Simulation summary

We ran DFT-r2SCAN on a (10-10)-oriented InGa$_2$P$_3$ surface (P6$_3$mc, #186) (6.8 Å slab) and found that its surface energy γ is 0.66 J m⁻².

We ran PET-OMat-S (machine-learned potential) on the (100) surface of BaSi (Cmcm) (12.3 Å film) and found that its surface energy γ is 0.62 J m⁻².

When the (100) surface of C54 TiGe2 (Fddd) (6.3 Å film) is calculated with optB88-vdW (remark: doubtful: it includes the strain energy of another functional's geometry), the surface energy γ is 1.57 J m⁻².

When a (100)-oriented LaFeSi surface (P4/nmm, #129) (6.1 Å slab) is calculated with vdW-DF-C09 (remark: doubtful: it includes the strain energy of another functional's geometry), the surface energy γ is 1.69 J m⁻².

When the (10-11) surface of hexagonal GeSb2Te4 (R-3m) (3.7 Å film) is calculated with DFT-PBE, the surface energy γ is 0.30 J m⁻².

We ran DFT-PBEsol on a (10-10)-oriented wurtzite InP surface (14.4 Å slab) and found that its surface energy γ is 0.61 J m⁻². Experiment gives InP (F-43m) a surface energy of 0.86 J/m² ((110) face, fracture surface energy).

When the (010) face of orthorhombic Nb₂WCN₂ (Amm2) (film 8.8 angstroms in thickness) is calculated with DFT-PBEsol, the surface energy γ is 3.16 J m⁻².

We ran revPBE+D3(BJ) on the (100) surface of Al3P2As (Imm2) (7.8 Å film) (remark: doubtful: it includes the strain energy of another functional's geometry) and found that its surface energy γ is 1.27 J m⁻².

We ran PBE+D3 on the (100) surface of Ga2Al3P2As3 (Imm2) (4.0 Å film) (remark: doubtful: it includes the strain energy of another functional's geometry) and found that its surface energy γ is 0.79 J m⁻².

We ran PBE+D3(BJ) on the (0001) surface of hexagonal Na3Sb (P63/mmc) (19.1 Å film) (remark: doubtful: it includes the strain energy of another functional's geometry) and found that its surface energy γ is 0.42 J m⁻².

We ran PBE+D3(BJ) on a (110)-oriented alpha-CuInSe$_2$ surface (8.3 Å slab) (remark: doubtful: it includes the strain energy of another functional's geometry) and found that its surface energy γ is 0.54 J m⁻².

When a (010)-oriented GeSi$_4$C surface (Imm2, #44) (3.7 Å slab) is calculated with revPBE (remark: doubtful: it includes the strain energy of another functional's geometry), the surface energy γ is 0.89 J m⁻².

We ran DFT (LDA) on the (10-10) surface of wurtzite CdTe (P63mc) (4.0 Å film) (remark: doubtful: it includes the strain energy of another functional's geometry) and found that its surface energy γ is 0.29 J m⁻².

When a (110)-oriented beta-NiAl surface (10.2 Å slab) is calculated with EAM (force field), the surface energy γ is 1.89 J m⁻².

We ran DFT-PBEsol on a (010)-oriented ordered In$_{0.25}$Al$_{0.75}$N surface (Cm, #8) (8.0 Å slab) and found that its surface energy γ is 1.94 J m⁻².

We ran MACE-MPA-0 (machine-learned potential) on the (0001) surface of tistarite (Ti$_2$O$_3$) (9.3 Å slab) and found that its surface energy γ is 1.19 J m⁻².

We ran PET-OMat-S (machine-learned potential) on a (100)-oriented CoPt$_2$Ni$_3$ surface (C2/m, #12) (19.2 Å slab) and found that its surface energy γ is 1.42 J m⁻².

We ran DFT-r2SCAN on a (11-20)-oriented TlBi$_2$ surface (P6/mmm, #191) (14.4 Å slab) (remark: doubtful: it includes the strain energy of another functional's geometry) and found that its surface energy γ is 0.24 J m⁻².

When a (11-20)-oriented NaBiTe$_2$ surface (R3m, #160) (10.5 Å slab) is calculated with PET-OMAD-S (machine-learned potential), the surface energy γ is 0.01 J m⁻².

We ran DFT-PBE on the (100) surface of alpha-cristobalite SiO2 (P41212) (7.6 Å film) and found that its surface energy γ is 0.52 J m⁻². Experimentally, SiO2 (phase not stated) has a mean surface energy of 0.307 J/m² (silica).

When the (010) surface of Na2MnCl4 (Pbam) (17.6 Å film) is calculated with DFT-r2SCAN (remark: doubtful: it includes the strain energy of another functional's geometry), the surface energy γ is 0.30 J m⁻².

We ran DFT-PBE on a (110)-oriented Hf$_2$CN surface (P4/mmm, #123) (6.8 Å slab) (remark: doubtful: it includes the strain energy of another functional's geometry) and found that its surface energy γ is 1.74 J m⁻².

When a (100)-oriented ordered In$_{0.8}$Al$_{0.2}$P surface (I-4, #82) (13.9 Å slab) is calculated with DFT-PBE, the surface energy γ is 0.87 J m⁻².

When a (001)-oriented NaCl-type YSb surface (15.3 Å slab) is calculated with DFT-PBE (remark: doubtful: it includes the strain energy of another functional's geometry), the surface energy γ is 0.51 J m⁻².